[RPBE] Sc substituting for Cu at the Σ5 (310)[001] symmetric tilt grain boundary in fcc Cu, one Sc atom per 0.20 nm² of boundary, pulled along its normal at 0 K with the lateral lattice held, 40-site bicrystal 3.6 Å across at its narrowest with boundaries 12 Å apart (remark: not checked against measurements; usually a few % past an instability): ideal tensile strength (the highest normal stress) = 14.9 GPa